Simulation summary

When KRb3Li2Bi2 in Pm, no. 6 is calculated with DFT-HSE06, the theoretical band gap is 0.80 eV. When Ta2FeCoNi4 in Cmmm is calculated with DFT-HSE06 (remark: doubtful: the cell isn't fully relaxed), the density of electronic states g(E) within roughly 0.2 eV on either side of the Fermi level is 0.384 states/eV per atom, the spin polarisation in the vicinity of the Fermi level is -49.33 % and the maximum local spin moment is 3.188 μ_B. We ran DFT-PBEsol on Ga5N3As2 in R3m, no. 160 (at p = 5 GPa) and found that its lowest optical-branch frequency at the BZ center (negative for an imaginary mode) is 34.47 cm⁻¹. We ran DFT-PBEsol on FeCo4Pd in P2/m, no. 10 and found that its cell volume per atom is 11.4 Å^3/atom. We ran evGW@r2SCAN on CsYHgBr6 in P312, no. 149 (at p = 1 GPa) and found that its theoretical band gap is 4.75 eV. We ran DFT-HSE06 on InB4P5 in R3m, no. 160 and found that its density of electronic states g(E) within roughly 0.2 eV on either side of the Fermi level is 0.096 states/eV per atom. We ran r2SCAN+SOC on Y3C2 in P-3m1, no. 164 and found that its cell volume per atom is 21.3 Å^3/atom. We ran SevenNet-0 (machine-learned potential) on Ti2PtRhCu2Al2 in P-4m2 (remark: doubtful: it relaxed to a cell whose proportions differ from the given one's by over 8%) and found that its lowest optical-branch frequency at the BZ center (negative for an imaginary mode) is 34.77 cm⁻¹.